Computed values

hcp Ru in P63/mmc, +2.25% shear strain between [0001] and [1-100] by MACE-MPA-0 (machine-learned potential) -> lowest optical phonon frequency at Γ (imaginary shown as negative) 175.0 1/cm